Calculated properties

Task: estimate the DFT-HSE06 result for the point defect Au$_{\mathrm{Ag}}$ in W$_{4}$Ag in I4/m (on 1 of 5 sublattice sites).
Answer: substitution energy E$_{sub}$ -0.83 eV